Simulation summary

Formula  Symmetry  Method  Remark  Mean density of states in a window of roughly ±0.2 eV centred on E$_F$ [states/eV per atom]  Spin polarization ratio near the Fermi energy [%]
EuPd2Ge2  P4/nmm  revPBE  doubtful  0.525  2.96